formula	space group	system	functional	theoretical direct band gap [eV]
MgO$_5$Si$_2$	Cmcm	(001) surface, slab thickness = 4.8 Å	HSE12s	5.093